Computed values

- AlInB10As12 (space group Cm): DFT-PBE (remark: doubtful: the gap is so narrow that the bands may be inverted) directionally averaged hole effective mass (harmonic mean) 0.299 m0
- CdZnGeS₄ (space group Imma): DFT-r2SCAN directionally averaged hole effective mass (harmonic mean) 1.106 m0